First-principles data

Within DD-PBE0 on HSE06 geometries, a nearest-neighbor Sc_Ga–Cd_Ga pair in wurtzite GaN (No. 186) (charge 0, spin 1/2, about Cs symmetry, nucleus: Cd with 4 N at 2.14 to 2.28 Å, part of the defect, 2.28 Å from the atom with the most spin) (remark: the isotropic part lacks core polarization) is found to have an isotropic part of the hyperfine interaction with cadmium-111 of 381 MHz and a ¹¹¹Cd dipolar hyperfine constant A_dip (A∥ = A_iso + 2A_dip) of -45.1 MHz.